Calculated properties

Crystal  Space group  System  Method  Remark  Result
CsLi2BiBr6  R-3  (11-20) slab, 3.5 Å thick  hybrid DFT (HSE06)  -  average nearest-neighbor distance 2.632 Å; geometric slab thickness excluding atomic radii 2.216 Å; minimum distance between any two atoms 2.413 Å
Ag2RhBr6  P-31m  -  DFT (LDA)  -  density of states N(E) averaged over approximately E_F ± 0.2 eV 0.931 states/eV per atom
In2GaAlP4  Pm  neutral aluminum vacancy (site 2 of 2), 32-atom supercell  PBEsol+D3(BJ)  -  calculated E_LUMO − E_HOMO 0.000 eV
MnFe3Ni  R3m  -  MEAM (force field)  without LO-TO splitting  highest optical phonon frequency at Γ 250 cm^-1
Zn8S2TeSe5  Pm  -  DFT-PBEsol  -  V/N 22.3 Å³/atom
In4PAs3  Pm  neutral H interstitial, 32-atom cell, from the pure elements  PET-OMat-S (machine-learned potential)  -  formation enthalpy 0.67 eV
Ca4Au3Sb  I4/mmm  gold-site nickel (14-fold site), on 1 of 12 sublattice sites  DFT (r2SCAN)  -  energy of substitution 2.22 eV
Zr4TaN4  I4/m  (001) slab, 9.2 Å thick  DFT (LDA)  -  E_vac − E_F 3.26 eV
In4Ga3P2As5  R3m  neutral phosphorus interstitial, 42-atom supercell  DFT (r2SCAN)  -  calculated E_LUMO − E_HOMO 0.000 eV
Pt2B  Fddd  (010) slab, 10.7 Å thick  MS1  -  E_vac − E_F 5.40 eV
RuRh3  Pm-3m  (311) slab, 9.1 Å thick  optB88-vdW  -  E_vac − E_F 4.92 eV
In2ZrF6  C2/m  -  DFT (LDA)  -  hole conductivity effective mass (directional harmonic mean) 0.996 m_e